Crystal; Case; Method; Remark; ¹¹⁵In nuclear quadrupole coupling constant (C_Q) [MHz]
low-density amorphous InGaZnO₄ (4.75 g/cm³); In atom (bonded to 5 O at 1.99 to 2.41 Å), defect-free quenched configuration #2; r²SCAN with semicore states; "such values missed their lab check, which had only other elements; a learned potential made the glass"; -346